Calculated properties

SevenNet-0 (machine-learned potential) predicts that CsGaCl3 (space group Fm-3m) has a lowest zone-center optical phonon frequency (negative if imaginary) of 32.68 1/cm.
PBEsol predicts that PbCuF4 (space group C2/m) has a lowest zone-center optical phonon frequency (negative if imaginary) of 84.34 1/cm.